{"formula": "KAgCoCl5", "sg": "C2/c", "xc": "r2SCAN+U+rVV10", "Cl 3p electron count per atom (filled states)": 5.6, "mean energy of the filled chlorine 3p states measured from the valence band edge [eV]": -2.19}
{"formula": "tetragonal Sr₂AuGa₄Al₃", "sg": "P4̄m2", "xc": "r2SCAN", "Al 3p electron count per atom (filled states)": 2.3, "occupied Al 3p band centre relative to EF [eV]": -3.33}